## rutile TiO2 (space group P42/mnm), Ti-site Tc, spin state with total moment 2 μB for defect charge +1 and 3 μB for defect charge 0
r²SCAN + one-dimensional multiphonon theory with HSE06 coupling results
remark: depends on the cell's size; other routes probably dominate; such values missed their lab check badly, and real capture can be far faster
direct multiphonon-emission cross section for conduction-band electron capture at 300 K, q = +1: 4e-19 cm²

## reaction ZrCpCl3* + H* → ZrCl3* + CpH* on Si-terminated ZrSi2(021) (axes c < a < b)
rev-vdW-DF2 results
remark: this method puts whole depositions too far uphill
reaction energy at infinite separation of the adsorbed species: 0.08 eV

## conversion of adsorbed HCOOH to adsorbed COOH plus adsorbed hydrogen on Ru(10-15) covered beforehand by 0.6 p-cymene per nm², 1.69 nm² cell, cymene: p-cymene
optB88-vdW//rev-vdW-DF2 results
remark: the same calculation in rev-vdW-DF2 missed its lab check on clean surfaces' barriers; the search may have missed a lower arrangement of the layer; any barrier to entering the layer is left out
transition-state energy relative to the gas-phase reactant: -0.96 eV

## a-Ta2O5 functionalized with OH at 4.7 groups/nm², O atom (in C3H8AlO2; bonded to H and Al) of the adsorbed product of the step O-AlMe(OiPr)* + H2O → O-Al(OH)(OiPr)* + CH4 (earlier: AlMe2(OiPr) monomer binds at O-H and loses Me as CH4), θ = 0.79 nm⁻²
PBEsol ΔSCF on r²SCAN+rVV10 geometries results
remark: not checked against measurements; one small patch, and a learned potential made the glass; the surface is metastable, as it has a lower form; the product may have lower forms
shift in O 1s core ionisation energy relative to oxygen attached to 2 H in H2O gas: -4.05 eV

## α-cristobalite SiO2(101) with a single-silanol density of 4.9 nm⁻², band of the bend of OH bonded to Hf and Si (mixed with the Si-O stretch of OH bonded to Si; one mode per cell) at the reacting site after the step O-Hf(OMe)3* → O-HfH(OMe)2* + H2C=O (earlier: Hf(OMe)4 monomer binds at O-H and loses OMe as MeOH), 1.6 nm² surface cell
PBEsol results
remark: not checked against measurements; another conformer than in r2SCAN+rVV10; the product may have lower forms; rough, from few k-points
total in-plane IR intensity per cell (both components added): 170 km/mol

## SiO2 on Si(001), O atom (bonded to 2 Si at 1.61 to 1.62 Å with an angle of 136°; 3.6 Å from the defect's centre; 0.3 Å into the Si from the interface) at B on Si's site with added H (charge 0; 3.5 Å into the Si from the interface) in a stack
HSE06 ΔSCF results
remark: atoms' shifts narrowly missed their lab check; one small model of the interface; includes this model's interface dipole
O 1s BE shift (reference: mean peak position inside the amorphous SiO2, defect absent): -0.88 eV

## tantalum boride TaB2 (space group P6/mmm), Ta-site Ag
optB86b-vdW on r²SCAN geometries results
remark: not checked against measurements
dissolution energy of Ag with elemental bulk Ag and Ta as reference states: 3.90 eV

## substitutional H on an O site in amorphous indium tungsten oxide (In/W = 14/1), q = +1, H–W = 1.70 Å, nearest O at 2.27 Å from H
r2SCAN results
remark: a learned potential made the glass; this method's wavenumbers just missed their lab check
harmonic ν_max of H: 1932 cm⁻¹
net atomic charge of H from Bader analysis: -0.25 e

## amorphous Al2O3 film on amorphous InGa3Zn2O8, O atom (bonded to 3 Ga at 1.89 to 2.09 Å and 1 In at 2.41 Å; 2.3 Å from the defect's centre; 6.5 Å into the amorphous InGa3Zn2O8 from the interface) at an O vacancy (charge 0; 6.5 Å into the amorphous InGa3Zn2O8 from the interface) in a stack
HSE06 ΔSCF results
remark: atoms' shifts narrowly missed their lab check; one small model of the interface
O 1s BE shift (reference: mean peak position inside the amorphous InGa3Zn2O8, defect absent): 0.30 eV

## an extra Rh atom in borophosphosilicate glass with three B and two P to 14 Si, charge +3, mean over cells' lowest sites
r2SCAN results
remark: this method missed its lab check; the glass is a bond-switching model
shortest interatomic distance from Rh: 1.91 Å

## gas-phase dissociative ionization e⁻ + Hf(OMe)3(OSiMe3) → Hf(OMe)2(OSiMe3)⁺ (rearranged) + OCH3 + 2 e⁻
r²SCAN-D4//ωB97X-D3(BJ) results
remark: not checked against measurements
thermodynamic threshold (T = 0 K): 10.51 eV

## magnesium oxide MgO, Na-N pair (Na_Mg–N_O), charge +4, Cs symmetry, local vibrational mode: the 2nd highest of 3
r2SCAN results
remark: its lab check passed, but had no case like this
harmonic vibrational frequency: 797 cm⁻¹
harmonic wavenumber after ¹⁴N → ¹⁵N isotopic substitution at the defect N atom: 782 cm⁻¹